Simulation summary

Calculations on interstitial hydrogen at an asymmetric 70° grain boundary in hexagonal close-packed ruthenium, boundary planes (10 -6 -4 1)/(8 -6 -2 -9) (rank 58 among 112 sites, lowest MLIP energy first, solute density 0.99 nm⁻²) with r2SCAN meta-GGA (remark: it moved off that site as it relaxed) yield a shortest H-Ru distance of 1.83 Å, a Bader charge of the H solute of -0.20 e and a Voronoi volume of the H solute of 10.0 Å³.
With r2SCAN meta-GGA, we obtain for the symmetric (221)[1-10] tilt GB (Σ = 9) in CsCl-type RuAl decorated with H interstitials (areal solute density 1.25 atoms/nm²) a shortest H-Ru distance of 1.77 Å, a shortest H-Al distance of 2.01 Å, a Bader charge of the H solute of -0.37 e and an expansion normal to the boundary, relative to the clean one of 0.04 Å.